DFT results

compound  symmetry  case  method  remark  result
Ti<sub>2</sub>Nb<sub>2</sub>CN<sub>3</sub>  P4mm  (110) slab, t<sub>film</sub> = 6.5 Å  r²SCAN+rVV10  -  surface energy σ 1.72 J m-2
BaMgAgGa  R3m  -  PET-OMat-S (machine-learned potential)  without LO-TO splitting  ω<sub>max</sub>(Γ) 255 cm⁻¹
Cd<sub>7</sub>SSe<sub>2</sub>Te<sub>4</sub>  Cm  Mn<sub>Cd</sub> center (site 4 of 7), 1 out of 14  LDA  doubtful: it includes the strain energy of another functional's geometry  energy of substitution 0.62 eV
rock-salt BaTe  Fm-3m  -  HSEsol+SOC  -  isotropic shear modulus μ (Hill approximation) 18.58 GPa; Young's modulus E in the Hill approximation 46.89 GPa; c<sub>11</sub> 79.10 GPa; c<sub>12</sub> 9.60 GPa; c<sub>44</sub> 11.89 GPa; polycrystalline Poisson's ratio ν (Hill average) 0.262
Zr<sub>2</sub>TiS<sub>4</sub>Se<sub>2</sub>  Cm  two-dimensional crystal, N = 2 layers  rVV10  -  hole effective mass m<sub>h</sub>* harmonically averaged over directions 0.248 m_0
Ag<sub>2</sub>Al  C2/m  (100) slab, t<sub>film</sub> = 19.8 Å  r2SCAN  -  density of electronic states g(E) within roughly 0.2 eV on either side of the Fermi level 0.265 states/eV per atom
TaOI2  C2/m  sheet, 2 layers  r²SCAN+D3(BJ)  -  conduction-band effective mass 0.66 m_0
MgAgAs-type TiPtGe  -  Mo<sub>Ti</sub> center, 1 out of 8  r2SCAN  -  calculated largest eigenvalue gap in the neighborhood of the Fermi level 0.405 eV; calculated ε(lowest unoccupied) − ε(highest occupied) 0.248 eV